BaSrZrTiO6 (Pmmm)
functional: r²SCAN
remark: doubtful: the cell and its end members may not have kept one structure
ΔH_mix relative to Ba₂ZrTiO₆ (P4/mmm) and Sr₂ZrTiO₆ (P4/mmm): 2.508 meV per atom